trigonal Hf2ZrSe6 (hafnium zirconium selenide) in P-31m, atomically thin sheet, number of layers: 3 | MACE-MPA-0+D3(BJ) (machine-learned potential) | cleavage energy 0.47 J/m2
monoclinic TiSnS2Se2 in P2/m, atomically thin sheet, number of layers: 2 | PBE+D3(BJ) | cleavage energy 0.43 J/m2
monoclinic NiP2SnSe6 in C2, atomically thin sheet, 1-layer | rev-vdW-DF2 | cleavage energy 0.29 J/m2
rhombohedral ZnSiCS in R3m, atomically thin sheet, number of layers: 2 | PBE+D3(BJ) | cleavage energy 0.52 J/m2
hexagonal indium monosulfide in P6_3/mmc, atomically thin sheet, 1-layer | PBE+D3(BJ) | cleavage energy 0.29 J/m2
SnSTe in P3m1, sheet, 3 layers | PBE+D3(BJ) | cleavage energy 0.42 J/m2
monoclinic CdGeI4 in Pm, atomically thin sheet, 1-layer | MACE-MPA-0+D3(BJ) (machine-learned potential) | cleavage energy 0.20 J/m2
trigonal GeSSe in P3m1, atomically thin sheet, 1-layer | PBE+D3 | cleavage energy 0.31 J/m2
monoclinic TaWS3Se in C2/m, atomically thin sheet, number of layers: 2 | PBE+D3(BJ) | cleavage energy 0.59 J/m2
GaAlTe2 in P3m1, sheet, 2 layers | PBE+D3(BJ) | cleavage energy 0.31 J/m2
FeOCl-type hafnium nitride chloride, atomically thin sheet, number of layers: 2 | PET-MAD-S 1.6+D3(BJ) (machine-learned potential) | cleavage energy 0.23 J/m2
3R-MoSSe in R3m, sheet, 3 layers | rev-vdW-DF2 | cleavage energy 0.53 J/m2
trigonal Pt2SSe2Te in P3m1, atomically thin sheet, 1-layer | PBE+D3(BJ) | cleavage energy 0.84 J/m2
monoclinic HfZrSe3Te in Pm, atomically thin sheet, 1-layer | PBE+D3(BJ) | cleavage energy 0.44 J/m2
trigonal InGaSe2 (indium gallium selenide) in P-3m1, atomically thin sheet, number of layers: 3 | PBE+D3(BJ) | cleavage energy 0.29 J/m2
trigonal vanadium disulfide in P-3m1, atomically thin sheet, number of layers: 2 | PBE+D3(BJ) | cleavage energy 0.64 J/m2
tetragonal tungsten trisulphide in P4/ncc, atomically thin sheet, number of layers: 3 | PET-OMat-S+D3(BJ) (machine-learned potential) | cleavage energy 0.39 J/m2
monoclinic WMo2S6 (tungsten molybdenum sulfide) in Cm, atomically thin sheet, number of layers: 2 | PBE+D3(BJ) | cleavage energy 0.56 J/m2
Janus PtSSe in P3m1, sheet, 2 layers | PBE+D3(BJ) | cleavage energy 0.72 J/m2
Ga4Te2SeS in Pm, sheet, 2 layers | PBE+D3(BJ) | cleavage energy 0.31 J/m2
monoclinic SnGeSb4Te8 in Cm, atomically thin sheet, number of layers: 2 | PET-OMat-S+D3(BJ) (machine-learned potential) | cleavage energy 0.50 J/m2
monoclinic WMoTe4 (tungsten molybdenum telluride) in Pm, atomically thin sheet, 1-layer | LDA (VWN) (remark: doubtful: it includes the strain energy of another functional's geometry) | cleavage energy 0.21 J/m2
Zn2NCl in R3m, sheet, 3 layers | PET-OMat-S+D3(BJ) (machine-learned potential) | cleavage energy 0.36 J/m2
3R-niobium diselenide in R3m, atomically thin sheet, number of layers: 3 | PBE+D3(BJ) | cleavage energy 0.62 J/m2